Computed values

Sr$_{5}$Ca$_{6}$ in Immm
functional: r2SCAN meta-GGA
shortest Ca–Ca bond length: 3.73 angstrom
shortest Sr–Ca bond length: 3.76 angstrom

C$_{7}$H$_{15}$B$_{10}$N in P$\bar{1}$
functional: HSE06 hybrid DFT
calculated E$_{g}$: 5.3 eV

AgBiMgTe$_{3}$ in P2$_{1}$/m
functional: r2SCAN+rVV10
avg. Bader vol. (Ag): 20.5 Å3
avg. Bader vol. (Bi): 27.6 Å3
avg. Bader vol. (Mg): 7.2 Å3
avg. Bader vol. (Te): 40.3 Å3

Sc$_{2}$AuSn in I4/mmm, Sn-119 Mossbauer data
functional: r2SCAN meta-GGA
δ$_{IS}$ (Sn, rel. to CaSnO$_{3}$ or SnO$_{2}$): 1.83 mm/s
nuclear quadrupole splitting of Sn: 1.37 mm/s
V$_{zz}$ at the Sn nucleus: -16.5 ×10²¹ V/m²
EFG asymmetry parameter η at the Sn site: 0.00